Computed values

* Li3 Ti1 (Pm-3m): MACE-MPA-0 (machine-learned potential) lowest zone-centre optic mode frequency (negative when imaginary) 164.0 1/cm
* B3 aluminium phosphide, -1% biaxial strain in the (110) plane: PBE density 2.339 g/cm³, average nearest-neighbor distance ⟨dNN⟩ 2.368 Å, shortest center-to-vertex distance in the Al coordination polyhedron 2.368 Å, maximum first-shell bond length around aluminum 2.378 Å, relative change in the (110) interplanar spacing 0.635 % [experiment: unstrained AlP (cubic, F-43m): density 2.4 g/cm³ (300 K)]
* MnFePtNi (Pmmm): PBE cell volume per atom 13.1 Å3/atom
* Na1 Nb1 O2 S1 (P4/mmm), at 5 GPa: B3LYP+D3(BJ) calculated bandgap 2.07 eV
* Cu1 S3 Ta1 (Pnma), -2.25% uniaxial strain along [001], other dimensions held: optB88-vdW electron effective mass m* 0.84 mₑ
* Ge1 Sc2 Te4, nanosheet, +2.4% uniaxial strain along a shortest lattice vector: WC directional harmonic mean hole mass ⟨1/mh*⟩⁻¹ 0.235 mₑ
* alpha-stannous oxide, +2.4% biaxial strain in the (001) plane, other dimensions held: r²SCAN+D3(BJ) lowest zone-centre optic mode frequency (negative when imaginary) 107.3 1/cm
* Fe6 Mn1 Pd1 Pt2 (P4mm): PBEsol cell volume per atom 12.3 Å3/atom
* Cd2 O8 S1 Se1 (Pm): SevenNet-0 (machine-learned potential) shear modulus (VRH average) 20.10 GPa, Hill-averaged Young's modulus 53.50 GPa, Voigt-Reuss-Hill Poisson ratio ν_VRH 0.331, polycrystalline P-wave velocity 4.127 km s⁻¹, transverse wave speed cT in a polycrystalline solid 2.074 km s⁻¹, elastic Debye temperature θD 289.1 K
* ordered InAs0.5Sb0.5 (P-4m2): MACE-MPA-0 (machine-learned potential) formation energy per atom -0.17 eV atom⁻¹
* rock-salt PbTe (Fm-3m): r2SCAN Voigt-Reuss-Hill Poisson ratio ν_VRH 0.251, polycrystalline P-wave velocity 3.102 km s⁻¹, transverse wave speed cT in a polycrystalline solid 1.788 km s⁻¹, elastic Debye temperature θD 180.9 K [experiment: Poisson's ratio 0.27 (cubic, polycrystal, 293 K), longitudinal speed of sound 2900 m/s, or 2.9 km/s (NaCl type), transverse speed of sound 1600 m/s (NaCl type), Debye temperature 130 K (calorimetric)]
* Cd4 Mn1 Se5 (R3m), at 4 GPa: revPBE cell volume per atom 27.8 Å3/atom